Computed values

Formula & Symmetry & Theory & Result \\
\hline
Li$_3$GaN$_2$ & Ia$\bar{3}$, No. 206 & r2SCAN & electrons per atom (filled shells, Ga 4s) 0.8; band centre from the valence band top (filled shells, Ga 4s) -7.72 eV; electrons per atom (filled shells, Ga 4p) 1.1; band centre from the valence band top (filled shells, Ga 4p) -3.12 eV; electrons per atom (filled shells, N 2p) 4.6; band centre from the valence band top (filled shells, N 2p) -1.89 eV \\
K$_2$Cd$_2$TeO$_6$ & C2/m, No. 12 & r2SCAN & electrons per atom (filled shells, K 3p) 6.0; band centre from the valence band top (filled shells, K 3p) -12.30 eV; electrons per atom (filled shells, Cd 4d) 9.9; band centre from the valence band top (filled shells, Cd 4d) -6.50 eV; electrons per atom (filled shells, Te 5s) 0.7; band centre from the valence band top (filled shells, Te 5s) -9.09 eV \\
CaCuAu$_4$ & C2/m, No. 12 & r2SCAN & interband ε2 (3 eV) 8.8; interband ε2 (5 eV) 5.4 \\
Ba$_3$Au$_2$Ga$_2$ & Immm, No. 71 & r2SCAN & mean Bader charge (Ba) 1.19 e; mean Bader charge (Au) -1.37 e; mean Bader charge (Ga) -0.41 e \\
Sc$_6$Mg$_3$O & R$\bar{3}$m, No. 166 & r2SCAN & log moment slope with log volume 0.30; hydrostatic bulk modulus 58.1 GPa \\
BaSnSiS$_4$ & P2$_1$/m, No. 11 & r2SCAN+rVV10 shifted to the HSE06 gap & refractive index at long wavelengths 2.50; electronic permittivity 6.26; refractive index at 589 nm 2.68; birefringence at long wavelengths 0.075; birefringence at 589 nm 0.094; onset of direct absorption at 1 per μm 2.64 eV \\
Na$_3$Gd(CO$_3$)$_3$ & Ama2, No. 40 & r2SCAN & electrons per atom (filled shells, Gd 5d) 1.2; band centre from the valence band top (filled shells, Gd 5d) -3.73 eV; electrons per atom (filled shells, Gd 4f) 7.1; band centre from the valence band top (filled shells, Gd 4f) -2.71 eV; electrons per atom (filled shells, C 2p) 1.4; band centre from the valence band top (filled shells, C 2p) -5.85 eV \\
Rb$_3$Tl$_3$HgF$_8$ & R$\bar{3}$m, No. 166 & HSE06 & calculated band gap 4.1 eV \\